DFT results

bare α-quartz SiO2(0001), closed by siloxane bridges, Si atom (in C3H9Si; bonded to 3 C, and to O of the surface) of the adsorbed product of the step SiMe3(NMe2) → SiMe3* + NMe2*, at a coverage of 0.70/nm² by r²SCAN ΔSCF on r²SCAN+rVV10 geometries (remark: not checked against measurements; the product may have lower forms) -> core-level Si 2p3/2 binding-energy shift (relative to Si bonded to N and 3 C in gaseous SiMe3(NMe2)) 0.61 eV, initial-state part of the Si 2p3/2 shift (relative to Si bonded to N and 3 C in gaseous SiMe3(NMe2)) 1.14 eV, final-state (screening) part of the Si 2p3/2 shift (relative to Si bonded to N and 3 C in gaseous SiMe3(NMe2)) -0.53 eV
fluorinated monoclinic HfO2(-111) surface (18.3 F/nm²), Si atom (bonded to 3 H and N; Si-N 1.70 Å) of intact adsorbed trisilylamine, at a coverage of 0.76/nm² by PBEsol ΔSCF on r²SCAN+rVV10 geometries (remark: not checked against measurements; the surface is metastable, as it has a lower form; a bond of the surface opens) -> core-level Si 2p3/2 binding-energy shift (relative to Si bonded to 3 H and N in gaseous SiH3(NSi2H6)) 0.00 eV
wurtzite ZnO(10-10) bearing 11.9 F per nm² after fluorination, Si atom (in Cl2HSi; bonded to H and 2 Cl, and to O of the surface) of reacted SiHCl3 (split into Cl2HSi (on O) and Cl (on Zn)), at a coverage of 0.75/nm² by r²SCAN ΔSCF on r²SCAN+rVV10 geometries (remark: not checked against measurements; the surface is metastable, as it has a lower form; other products may be lower) -> core-level Si 2p3/2 binding-energy shift (relative to Si bonded to H and 3 Cl in gaseous SiHCl3) -0.04 eV, initial-state part of the Si 2p3/2 shift (relative to Si bonded to H and 3 Cl in gaseous SiHCl3) 1.07 eV, final-state (screening) part of the Si 2p3/2 shift (relative to Si bonded to H and 3 Cl in gaseous SiHCl3) -1.11 eV
clean Mo(110) surface, Si atom (bonded to 3 O and C) of intact adsorbed Si(nPr)(OMe)3, at a coverage of 0.65/nm² by RPBE ΔSCF on r²SCAN+rVV10 geometries (remark: not checked against measurements; at best metastable, as a reacted form is lower) -> core-level Si 2p3/2 binding-energy shift (relative to Si bonded to 3 O and C in gaseous Si(nPr)(OMe)3, after adding the adsorbate-free surface's work function) 0.61 eV
a-Al2O3 (7.2 F/nm²), Si atom (bonded to 2 N and 2 C) of intact adsorbed SiMe2(NMe2)2, at a coverage of 0.90/nm² by HSE06 ΔSCF on r²SCAN+rVV10 geometries (remark: not checked against measurements; one small patch, and a learned potential made the glass; the surface is metastable, as it has a lower form) -> core-level Si 2p3/2 binding-energy shift (relative to Si bonded to 2 N and 2 C in gaseous SiMe2(NMe2)2) 2.58 eV
clean Ge(100)-p(2×2) surface with asymmetric dimers, Si atom (in Cl5Si2; bonded to 2 Cl and Si, and to Ge of the surface) of reacted Si2Cl6 (split into Cl5Si2 (on Ge) and Cl (on Ge)), at a coverage of 0.78/nm² by r²SCAN ΔSCF on r²SCAN+rVV10 geometries (remark: not checked against measurements; other products may be lower) -> core-level Si 2p3/2 binding-energy shift (relative to Si bonded to 3 Cl and Si in gaseous Si2Cl6) -2.77 eV, initial-state part of the Si 2p3/2 shift (relative to Si bonded to 3 Cl and Si in gaseous Si2Cl6) -0.74 eV, final-state (screening) part of the Si 2p3/2 shift (relative to Si bonded to 3 Cl and Si in gaseous Si2Cl6) -2.03 eV
hydroxylated anatase TiO2(001) slab with 4.7 terminally bound OH per nm² of surface, Si atom (bonded to 3 H and N, and to O of the surface) of intact adsorbed trisilylamine, at a coverage of 0.78/nm² by HSE06 ΔSCF on r²SCAN+rVV10 geometries (remark: not checked against measurements; the real surface's full reconstruction is left out) -> core-level Si 2p3/2 binding-energy shift (relative to Si bonded to 3 H and N in gaseous SiH3(NSi2H6)) -0.42 eV
clean (100) surface of TiN, Si atom (in C3H10NSi; bonded to N and 3 C) of the adsorbed product of the step SiMe3(NHSiMe3) → SiMe3* + NHSiMe3*, at a coverage of 0.86/nm² by RPBE ΔSCF on r²SCAN+rVV10 geometries (remark: not checked against measurements; the program warned about the relaxation's electronic state; the product may have lower forms; the hole is probably overscreened in this small cell) -> core-level Si 2p3/2 binding-energy shift (relative to Si bonded to N and 3 C in gaseous SiMe3(NHSiMe3), after adding the adsorbate-free surface's work function) -1.94 eV
GaN(0001), with OH on three in four of the top Ga atoms and H2O on the rest, Si atom (in C5H16NSi, which has no bond to the surface; bonded to 3 C and N) of reacted SiMe3(NMe2) (turned into C5H16NSi (with H from the slab, with no bond to the surface)), coverage 0.95 per nm² by r²SCAN ΔSCF on r²SCAN+rVV10 geometries (remark: not checked against measurements; the slab has an unscreened polarization field; the surface is metastable, as it has a lower form; other products may be lower) -> core-level Si 2p3/2 binding-energy shift (relative to Si bonded to N and 3 C in gaseous SiMe3(NMe2)) 1.14 eV, initial-state part of the Si 2p3/2 shift (relative to Si bonded to N and 3 C in gaseous SiMe3(NMe2)) 2.04 eV, final-state (screening) part of the Si 2p3/2 shift (relative to Si bonded to N and 3 C in gaseous SiMe3(NMe2)) -0.90 eV